DFT results

Task: estimate the PBEsol result for Ga2InCo3Sc6 (#65).
Answer: alloy formation enthalpy from the P4/mmm parent compounds Sc2CoIn and Sc2CoGa 14.12 meV per atom, νH 0.282, aggregate compressional wave velocity VP 5.385 km s⁻¹, aggregate shear-wave velocity VS 2.968 km s⁻¹ and θD from elastic constants 382.4 K